Computed values

Task: estimate the r²SCAN result for Ti$_{2}$MoRh in P4/mmm.
Answer: interband imaginary permittivity ε″ at 3 eV 19 and interband imaginary permittivity ε″ at 5 eV 12

Q: What does r²SCAN+U give for monoclinic YMn2PaO8 in C2?
A: The total magnetic moment per atom is 0.50 μB/atom.

Task: estimate the r²SCAN+rVV10 result for LiSrTeBr in R$\bar{3}$m.
Answer: conduction-band density-of-states effective mass 1.5 m₀, N$_{C}$ (300 K) 4.5e+19 cm^-3, CB1–CB2 separation 0.25 eV, effective hole mass 1.5 m₀, m*$_{DOS}$,h 2.9 m₀ and effective DOS N$_{v}$ (T = 300 K) 1.3e+20 cm^-3

Q: What does r²SCAN give for La3Pd2Au in R-3c?
A: The reflectivity at 450 nm is 41 %, the reflectivity at 550 nm is 54 %, the reflectivity at 633 nm is 65 % and the reflectivity at 650 nm is 65 %.

Q: What does r²SCAN+rVV10 give for Ca4BiSbN in I4mm?
A: The electric field gradient V$_{zz}$ at Bi is -6.44 ×10²¹ V/m², the η$_{Q}$(Bi) is 0.00, the Bi quadrupolar coupling magnitude is 65.7 MHz, the highest pure quadrupole resonance frequency of bismuth is 11.0 MHz, the electric field gradient V$_{zz}$ at N is 1.31 ×10²¹ V/m² and the η$_{Q}$(N) is 0.00.

Q: What does r²SCAN give for LiBa$_{2}$CoH$_{6}$ in P$\bar{3}$m1?
A: The electron effective mass m* is 1.00 m₀.

Task: estimate the r²SCAN result for BaSrF4 in I41/amd.
Answer: second-order elastic constant C$_{11}$ 109 GPa, second-order elastic constant C$_{12}$ 48.1 GPa, second-order elastic constant C$_{13}$ 45.6 GPa, second-order elastic constant C$_{33}$ 105 GPa, second-order elastic constant C$_{44}$ 28.7 GPa and second-order elastic constant C$_{66}$ 28.5 GPa

Task: estimate the r²SCAN shifted to the HSE06 gap result for BaCu$_{2}$F$_{8}$ in C2.
Answer: optical absorption edge at 1 μm⁻¹ (direct transitions only) 3.55 eV, calculated onset energy in excess of the band gap E$_{g}$ 0.13 eV, optical absorption edge at 10 μm⁻¹ (direct transitions only) 3.55 eV, α at 589 nm (direct transitions only) 0.00 per μm and ideal PCE at 0.5 μm absorber thickness (direct transitions only) 1.0 %

Task: estimate the r²SCAN+rVV10 shifted to the HSE06 gap result for PdH$_{2}$Br$_{6}$ in C2/c.
Answer: calculated onset energy in excess of the band gap E$_{g}$ 0.20 eV, optical absorption edge at 10 μm⁻¹ (direct transitions only) 2.11 eV, α at 589 nm (direct transitions only) 9.4 per μm and ideal PCE at 0.5 μm absorber thickness (direct transitions only) 22.5 %

Q: What does r²SCAN+rVV10 shifted to the HSE06 gap give for NaUO$_{3}$Cl in P2$_{1}$/m?
A: The index of refraction at 589 nm for light polarized perpendicular to the ab-plane is 1.89, the a-axis refractive index at 589 nm is 1.92 and the refractive index along the b axis at 589 nm is 2.03.

Q: What does r²SCAN give for RbNa$_{5}$Be$_{8}$O$_{11}$ in P$\bar{1}$?
A: The second-order elastic constant C$_{11}$ is 204 GPa, the second-order elastic constant C$_{12}$ is 44.2 GPa, the second-order elastic constant C$_{13}$ is 31.2 GPa, the second-order elastic constant C$_{22}$ is 196 GPa, the second-order elastic constant C$_{23}$ is 36.6 GPa and the second-order elastic constant C$_{33}$ is 91.9 GPa.

Q: What does r²SCAN give for Sr2MgNiSn6 in P-3m1?
A: The electric field gradient V$_{zz}$ at Sn is 2.04 ×10²¹ V/m² and the η$_{Q}$(Sn) is 0.82.

Task: estimate the r²SCAN result for Hf$_{2}$CuAs in P2$_{1}$/m.
Answer: ρλ product along the least favorable axis 34.7 ×10⁻¹⁶ Ω m²

Task: estimate the r²SCAN+rVV10 result for C$_{18}$H$_{24}$CuN$_{2}$O$_{16}$S$_{2}$ in P$\bar{1}$.
Answer: μ_Cu 0.72 μB

Task: estimate the r²SCAN+U+rVV10 result for FeZrBr$_{6}$ in C2/c.
Answer: m*$_{DOS}$,h 8.6 m₀, effective DOS N$_{v}$ (T = 300 K) 6.3e+20 cm^-3 and spacing between the uppermost valence band and the next one of like spin 0.23 eV

Task: estimate the r²SCAN result for AuSn$_{2}$S in R$\bar{3}$m.
Answer: bare conduction-electron plasma energy E$_{p}$ 6.32 eV, minimum unscreened plasma energy over polarizations 6.17 eV, first (lowest) plasmon energy 11.88 eV, localised surface plasmon Q factor (−ε$_{1}$/ε$_{2}$) for 633 nm light 0.30, solar absorptance at zero transmittance 31 % and visible light transmission (VLT) through a 10 nm film 15 %